Computed values

formula; method; remark; result
La0.53Al0.31Ti0.16Ox glass; r2SCAN+rVV10; a learned potential made the glass; density 5.11 g/cm³
Zr0.58Ta0.42Ox glass; r2SCAN+rVV10; a learned potential made the glass; "density 6.613 g/cm³; Young's modulus 117.801 GPa; mean coordination of the cations 6.237; mean bond length 2.074 Å; formation energy -3.372 eV/atom"
glassy Fe0.73B0.15W0.07Co0.05; r2SCAN meta-GGA; a learned potential made the glass; "density 8.649 g/cm³; mean coordination 12.4; mean bond length 2.527 Å; formation energy 0.096 eV/atom"
amorphous Sb20As17S63; r2SCAN+rVV10; a learned potential made the glass; "density 3.511 g/cm³; Young's modulus 17.126 GPa; mean bond length 2.382 Å; formation energy -0.123 eV/atom"
Hf0.66Ta0.17Zr0.17Ox glass; r2SCAN+rVV10; a learned potential made the glass; density 8.43 g/cm³
HfZrSiOx glass (Hf:Zr:Si = 64:27:9); r2SCAN+rVV10; a learned potential made the glass; "density 7.900 g/cm³; Young's modulus 135.108 GPa; mean coordination of the cations 6.305; mean bond length 2.086 Å; formation energy -3.637 eV/atom"
glassy Co0.55Fe0.25B0.1Ti0.1; r2SCAN meta-GGA; a learned potential made the glass; density 7.79 g/cm³
glassy Fe0.76B0.16Si0.08; r2SCAN meta-GGA; a learned potential made the glass; density 7.13 g/cm³
amorphous In50Sn29Al21 oxide; r2SCAN+rVV10; a learned potential made the glass; density 6.23 g/cm³
Al0.55Hf0.18La0.16Ti0.11Ox glass; r2SCAN+rVV10; a learned potential made the glass; density 5.23 g/cm³
Hf0.53Si0.24Al0.23Ox glass; r2SCAN+rVV10; a learned potential made the glass; "density 6.421 g/cm³; Young's modulus 120.133 GPa; mean coordination of the cations 5.320; mean bond length 1.962 Å; formation energy -3.396 eV/atom"
amorphous As15Ge10Se69S6; r2SCAN+rVV10; a learned potential made the glass; "density 4.148 g/cm³; Young's modulus 13.740 GPa; mean coordination 2.350; mean bond length 2.376 Å; formation energy -0.060 eV/atom"
amorphous Ta61Al19Nb12Si8 oxide; r2SCAN+rVV10; a learned potential made the glass; "density 6.108 g/cm³; Young's modulus 83.717 GPa; mean coordination of the cations 5.192; mean bond length 1.903 Å; formation energy -3.009 eV/atom"
Hf0.39Zr0.33Al0.28Ox glass; r2SCAN+rVV10; a learned potential made the glass; "density 6.693 g/cm³; Young's modulus 140.164 GPa; mean coordination of the cations 5.916; mean bond length 2.051 Å; formation energy -3.570 eV/atom"
Hf0.43Zr0.39Ta0.18Ox glass; r2SCAN+rVV10; a learned potential made the glass; "density 7.661 g/cm³; Young's modulus 136.381 GPa; mean coordination of the cations 6.378; mean bond length 2.096 Å; formation energy -3.564 eV/atom"
Al0.41Si0.33Mg0.26Ox glass; a learned potential; -; "density 2.660 g/cm³; number density 79.294 atoms/nm³; mean coordination of the cations 4.319"